DFT results

InGaAl3As5 (Imm2)
functional: PBEsol
remark: doubtful
static dielectric constant ε$_{0}$: 13.4

KLiPdCl6 (P312), -0.8% biaxial strain in the (11-20) plane
functional: DD-RSH-CAM
theoretical bandgap: 4.21 eV